Simulation summary

compound	space group	system	theory	remark	result
tetragonal Pt5AlP	P4/mmm	DFT-r2SCAN optimised crystal structure	HSE06 + Boltzmann transport with a constant mean free path	the same calculation in r2SCAN missed its lab check; a component's sign depends on the scattering that is assumed	ordinary RH (B ∥ a, B → 0, 295 K) -0.014 ×10⁻¹⁰ m³/C; ordinary part of the weak-field Hall coefficient at 295 K for H//c (RH < 0 if electron-like) 6.29 ×10⁻¹⁰ m³/C; orientationally averaged weak-field ordinary Hall coefficient at 295 K 2.09 ×10⁻¹⁰ m³/C
reaction in water of the HF2⁻ anion with the silicon nitride model compound Si(NHSiH3)2F-NHSiH3 to break the Si–N bond	-	microsolvated by 3 extra waters, 1 mol/L etchant, associative route	r2SCAN-D4/SMD//B3LYP-D4	this method missed its lab check	ΔG of the reactant complex vs. separated reactants (25 °C) 15.7 kJ mol⁻¹; free energy of the Si–F bond-forming transition state TS1 relative to the isolated reactants at 25 °C 31.8 kJ mol⁻¹; relative free energy ΔG of the adduct IM1 at 25 °C (separated reactants taken as zero) 5.3 kJ mol⁻¹; ΔG(separated reactants → TS2) at 25 °C with 2 H transfers in TS2 15.0 kJ mol⁻¹; G_rel of intermediate 2 (adduct, 25 °C, reference: reactants at infinite separation) -6.1 kJ mol⁻¹; G_rel of the 3rd TS (Si-N bond-breaking step, T = 25 °C, zero at isolated reactants) 6.9 kJ mol⁻¹
hydrogenated amorphous carbon (a-C:H, 36 at.% H, C96H54 cell)	-	one Ne atom, at rest in the lowest-energy site of one cell, centered 2.71 Å from the nearest atom of the pristine glass, shortest contact Ne–H 2.72 Å	r2SCAN+rVV10	the glass is a bond-switching model	Bader atomic charge Q(Ne) -0.02 e; maximum host-atom displacement 0.01 Å; deformation energy of the glass 0.00 eV
wurtzite Al0.67Sc0.33N with In on 8.33% of the cation sites	-	stress-free, one quasi-random Al28Sc16In4N48 cell, single domain	r2SCAN+rVV10	this method missed its lab check	piezoelectric strain constant d33 20.7 pm/V; piezoelectric strain constant d31 -7.7 pm/V; piezoelectric strain constant d15 -2.9 pm/V; effective thin-film piezoelectric constant d33,f, clamped in plane, along c 11.15 pm/V
amorphous TiSi	-	melt-quenched	r2SCAN on PBEsol geometries	a learned potential made the glass	rough fraction of the site-projected N(EF) on Ti sites 92 %; rough fraction of the site-projected N(EF) on Si sites 8 %
Cl2/porous h-BN (one molecule, free-standing monolayer, one six-atom ring removed, one H on each of the 6 pore-edge atoms)	-	-	rev-vdW-DF2 on r2SCAN+rVV10 geometries	r2SCAN+rVV10 missed its lab check on the few such cases measured; the molecule can also react with the sheet	E_ads (physisorption, negative = bound) -0.310 eV
anatase titanium dioxide	I4_1/amd	Fe_Ti defect, charge 0, spin 2, about D2d symmetry, nucleus: O with 2 Ti at 1.91 to 1.95 Å and 1 Fe at 1.96 Å, 1.96 Å from the atom with the most spin, mean of 4 alike	r2SCAN on HSE06 geometries	in a test radical the isotropic part was over 25% off the all-electron value	isotropic hyperfine parameter a for ¹⁷O -15.2 MHz; oxygen-17 anisotropic hyperfine constant b, defined by A∥ = a + 2b -1.36 MHz
reaction Ru(cod)* + O* → Ru(cyclo[CCH2CH2CHCHCH2CH2CH])* + OH* on Ru(0001)	-	cod: 1,5-cyclooctadiene	r2SCAN+rVV10//rev-vdW-DF2	this method puts whole depositions too far uphill	reaction energy relative to isolated adsorbed species, without coadsorbate interactions 0.25 eV
SiHF3* on Mo(110)	-	-	optB88-vdW//rev-vdW-DF2	the same calculation in rev-vdW-DF2 missed its lab check on binding energies; some starts fell apart, so it may be short-lived	harmonic-oscillator adsorption free energy at 10 Pa, 200 °C 0.81 eV; harmonic-oscillator adsorption free energy at 10 Pa, 300 °C 1.02 eV; harmonic-oscillator adsorption free energy at 10 Pa, 400 °C 1.23 eV
amorphous In-Ga-Zn oxide (In:Ga:Zn = 5:1:3)	-	Zn atom (bonded to 4 O; 3.85 Å from the defect) at an O vacancy (charge 0; the missing O was bonded to 3 In and 1 Ga; nearest metals In at 2.0 Å, In at 2.1 Å, In at 2.3 Å, Ga at 2.6 Å and In at 3.5 Å)	LAK on r2SCAN geometries	such values missed their lab check; a learned potential made the glass; it may ionize in a larger cell; the sign means little, as η is near 1	zinc-67 quadrupolar coupling C_Q 12.6 MHz
3C-gallium phosphide	-	v_P-v_Ga complex, charge +2, spin 1, about Cs symmetry, nucleus: P with 3 Ga at 2.35 to 2.36 Å, with the most spin	PBEsol on HSE06 geometries	-	atomic spin population (Voronoi partitioning) 0.443 electrons
reaction Ir(EtCp)(cod)* → Ir(cyclo[C(CHCH3)CHCHCHCH])(cod)* + H* on Ir(111) precovered with 7.4 O per nm²	-	1.61 nm² cell, cod: 1,5-cyclooctadiene	harmonic transition-state theory on rev-vdW-DF2	this method missed its lab check on clean surfaces' barriers; may be too fast, as any rise to the separated fragments isn't counted	log10 of the unblocked reaction probability per gas-surface encounter at 300 °C (no blocking by the layer) -3.8
an adlayer of atomic H on Si-terminated tetragonal WSi2(112)	-	1.24 nm² cell	rev-vdW-DF2	-	Φ(θ = 0.8 nm⁻²) 4.63 eV; mean net charge per adsorbate from Bader analysis, coverage 0.8 per nm² -0.62 e; Φ(θ = 2.4 nm⁻²) 4.68 eV; mean net charge per adsorbate from Bader analysis, coverage 2.4 per nm² -0.62 e; Φ(θ = 4.8 nm⁻²) 4.77 eV; mean net charge per adsorbate from Bader analysis, coverage 4.8 per nm² -0.57 e
EtOH adsorbed on fluorinated wurtzite ZnO(10-10), with 11.9 F per nm²	-	molecular adsorption, coverage 0.75 nm⁻²	r2SCAN+rVV10	not checked against measurements; the surface is metastable, as it has a lower form	adsorption energy (negative if bound) -1.13 eV
gas-phase dissociative electron attachment e⁻ + Au(CNMe) → Au + CNMe⁻ (as loosely held pieces)	-	CNMe: methyl isocyanide	B2GP-PLYP-D3(BJ)//ωB97X-D3(BJ)	not checked against measurements	thermodynamic energy threshold E_thr at 0 K 1.19 eV
ZrO2 in the orthorhombic Pbcn structure with 25% Sn substitution on the cation sublattice	-	relaxed lattice parameters and positions (zero stress), one Zr24Sn8O64 SQS, no configurational averaging	HSE06 on r2SCAN+rVV10 geometries	not checked against measurements	energy relative to the polar orthorhombic Pca2_1 phase -46.9 meV per formula unit